{"compound": "alpha-quartz SiO2", "space_group": "P3_221", "system": "C_Si-O_i associate, charge +1, C1 symmetry, atom: the defect's C, with 3 O as neighbours", "method": "DFT (r2SCAN)", "on-site force constant along the stiffest axis (all other atoms fixed) [eV/Å²]": 75.5, "on-site IFC (intermediate axis, other atoms fixed) [eV/Å²]": 71.7, "minimum principal value of the onsite force-constant tensor Φ_ii (all other atoms clamped) [eV/Å²]": 19.4}
{"compound": "Si", "system": "Zn_Si-H_i associate, charge 0, C1 but nearly Cs symmetry, atom: the defect's H, with 1 Si and 1 Zn as neighbours", "method": "DFT (r2SCAN)", "remark": "a nearby empty level may soften the modes too much", "on-site force constant along the stiffest axis (all other atoms fixed) [eV/Å²]": 19.0, "on-site IFC (intermediate axis, other atoms fixed) [eV/Å²]": 0.82, "minimum principal value of the onsite force-constant tensor Φ_ii (all other atoms clamped) [eV/Å²]": 0.42}